crystal	symmetry	functional	remark	energy of mixing ΔE_mix (reference states: Ru₂CoPtSi₈ and Mo₂CoPtSi₈, both in space group P2/m) [meV atom⁻¹]
PtCoRuMoSi₈	#10	PBEsol	doubtful: it includes the strain energy of another functional's geometry	24.65